Simulation summary

r²SCAN+SOC run on Ta4SiSe8 [F-43m], (001) surface, 15.5 Å film finished: WF = 4.14 eV
HSE06 run on InGa2Al4N7 [R3m], neutral Ga vacancy (site 1 of 2), 42-atom cell finished: calculated electronic gap between occupied and empty levels = 0.775 eV, net μ_spin per cell = 3 μB, largest atomic spin magnetic moment = 0.597 μB
HSE06 run on BiSb5Te8 [Immm, no. 71] finished: electronic density of states near the Fermi level (within about 0.4 eV) = 0.332 states/eV per atom, energy relative to the composition-weighted average of Bi3Te4 and Sb3Te4 in their Cmmm forms = -3.989 meV/atom
PBEsol run on GeSi2 [Pmna, no. 53], neutral silicon monovacancy (V_Si) (next to 1 Ge and 3 Si), 24-atom supercell, Si-rich conditions finished: formation energy = 2.41 eV
r2SCAN run on Mn5Fe2Ni3 [P4/mmm, no. 123] (remark: doubtful: it relaxed to a cell whose proportions differ from the given one's by over 8%) finished: magnetic moment per atom = 2.66 Bohr magnetons per atom
PBEsol run on AgAl5 [P4/mmm, no. 123] finished: electronic density of states near the Fermi level (within about 0.4 eV) = 0.372 states/eV per atom
HSE06 run on Sc2GaAl3N6 [P3m1], S substituting for N (site 5 of 6), 1 in 24 (remark: doubtful: it includes the strain energy of another functional's geometry) finished: substitutional energy = 3.04 eV
HSEsol+SOC run on KHg2AlS4 [I222, no. 23], (100) facet, 12.8 Å thick film finished: ionization potential (IP) = 6.67 eV
rMS-RPBEl run on V3Cu [Cmmm, no. 65], (010) facet, 9.7 Å thick film finished: electronic density of states near the Fermi level (within about 0.2 eV) = 1.042 states/eV per atom
r²SCAN+D3(BJ)-ATM+SOC run on KGaH2 [Cmcm, no. 63] (remark: doubtful: it includes the strain energy of another functional's geometry) finished: ΔEf = -0.32 eV per atom
r²SCAN+SOC run on CdHg3S2Te2 [R3m], (11-20) surface, 10.9 Å film (remark: doubtful: it includes the strain energy of another functional's geometry) finished: E_surf = 0.14 J/m^2
PBEsol run on In7GaP8 [Fmm2, no. 42], neutral phosphorus monovacancy (V_P) (site 4 of 4), calculated in a cell of 32 atoms finished: calculated largest energy gap near the Fermi level = 0.258 eV, calculated electronic gap between occupied and empty levels = 0.000 eV